Simulation summary

## InF3(01-12), reaction In* + F* + SiBr4(g) → InBr* + SiFBr3(g) at a top In atom (originally bonded to 6 F), 1.17 nm² cell
RPBE//r2SCAN+rVV10 results
remark: not checked against measurements
reaction energy of the ligand's uptake: -0.83 eV

## GaN(0001), with three F for every four top Ga atoms, reaction Ga* + F* + CH4(g) → Ga(CH3)* + HF(g) at a top Ga atom (originally bonded to 3 N and 3 F), 1.40 nm² cell
HSE06-D3(BJ)//r2SCAN+rVV10 results
remark: not checked against measurements; the polar slab has an unscreened field
reaction energy of the ligand's uptake: 0.68 eV

## bare monoclinic HfO2(-111), reaction Hf* + CH3OH(g) → Hf(OCH3)* + H* (on O) at a top Hf atom (originally bonded to 6 O), 1.31 nm² cell
RPBE//r2SCAN+rVV10 results
remark: not checked against measurements
reaction energy of the ligand's uptake: -0.70 eV

## clean (0001)-oriented α-Al2O3 slab, reaction Al* + CF3COOH(g) → Al(CF3COO)* + H* (on O) at a top Al atom (originally bonded to 3 O), 1.37 nm² cell
HSE06-D3(BJ)//r2SCAN+rVV10 results
remark: not checked against measurements
reaction energy of the ligand's uptake: -2.50 eV

## clean β-Ga2O3(010), reaction Ga* + H(Me2amd)(g) → Ga(Me2amd)* + H* (on O) (Me2amd = N,N'-dimethylacetamidinate) at a top Ga atom (originally bonded to 3 O), 1.37 nm² cell
ωB97M-V//r2SCAN+rVV10 results
remark: not checked against measurements; the surface is metastable, as it has a lower form
reaction energy of the ligand's uptake: -3.72 eV

## fluorinated bixbyite In2O3(111), with 3.4 F per nm², reaction In(NMe2)* + F* + HNMe2(g) → In(NMe2)2* + HF(g) at a top In atom (originally bonded to 3 O and 3 F), 1.78 nm² cell
r2SCAN+rVV10 results
remark: not checked against measurements; a state may be metastable
reaction energy of the ligand's uptake: 1.18 eV

## α-AlF3(01-12) (CN = 5 site), reaction Al* + NH3(g) → Al(NH3)* at a top Al atom (originally bonded to 5 F), 1.92 nm² cell
r2SCAN+rVV10 results
remark: not checked against measurements
reaction energy of the ligand's uptake: -2.50 eV

## (-111)-oriented β-ZrF4 surface, reaction Zr* + F* + HI(g) → ZrI* + HF(g) at a top Zr atom (originally bonded to 6 F), 1.80 nm² cell
RPBE//r2SCAN+rVV10 results
remark: not checked against measurements
reaction energy of the ligand's uptake: 0.52 eV

## bare wurtzite ZnO(10-10), reaction Zn* + Hhfac(g) → Zn(hfac)* + H* (on O) at a top Zn atom (originally bonded to 3 O), 1.34 nm² cell
ωB97M-V//r2SCAN+rVV10 results
remark: not checked against measurements
reaction energy of the ligand's uptake: -2.72 eV

## HfF4(100) with an extra HfF4 formula unit, reaction Hf(CH3)2* + F* + Al(CH3)3(g) → Hf(CH3)3* + AlF(CH3)2(g) at the added Hf atom (originally bonded to 6 F), 1.52 nm² cell
RPBE//r2SCAN+rVV10 results
remark: not checked against measurements
reaction energy of the ligand's uptake: -0.77 eV

## bare rutile TiO2(110), reaction Ti* + Hacac(g) → Ti(acac)* + H* (on O) at a top Ti atom (originally bonded to 5 O), 1.15 nm² cell
ωB97M-V//r2SCAN+rVV10 results
remark: not checked against measurements; sensitive to the slab's thickness
reaction energy of the ligand's uptake: -2.37 eV

## fluorinated monoclinic HfO2(-111), with 18.3 F per nm², reaction HfCl2* + F* + HCl(g) → HfCl3* + HF(g) at a top Hf atom (originally bonded to already come out onto the surface, 6.3 Å from its site, and has 6 F), in a rebuilt form of the surface, 1.31 nm² cell
rev-vdW-DF2//r2SCAN+rVV10 results
remark: not checked against measurements; the surface has many rebuilt forms, and lower ones may exist; the surface is metastable, as it has a lower form
reaction energy of the ligand's uptake: 0.27 eV

## HfOF2 (amorphous), reaction Hf(hfac)3* + F* + Hhfac(g) → Hf(hfac)4* + HF(g) at a top Hf atom (originally bonded to 6 F), 1.39 nm² cell
r2SCAN+rVV10 results
remark: not checked against measurements; a state may be metastable; crowded by its periodic images; one site of one small amorphous model
reaction energy of the ligand's uptake: 0.63 eV

## ZnF2(110), reaction ZnH* + F* + H2(g) → ZnH2* + HF(g) at a top Zn atom (originally bonded to 5 F), 1.65 nm² cell
RPBE//r2SCAN+rVV10 results
remark: not checked against measurements; a state may be metastable
reaction energy of the ligand's uptake: 0.94 eV

## LaF3(0001), reaction La* + THF(g) → La(THF)* at a top La atom (originally bonded to 9 F), 1.33 nm² cell
ωB97M-V//r2SCAN+rVV10 results
remark: not checked against measurements
reaction energy of the ligand's uptake: -0.97 eV

## MgCl2(10-14), reaction Mg* + CH3CN(g) → Mg(CH3CN)* at a top Mg atom (originally bonded to 5 Cl), 1.56 nm² cell
ωB97M-V//r2SCAN+rVV10 results
remark: not checked against measurements
reaction energy of the ligand's uptake: -0.91 eV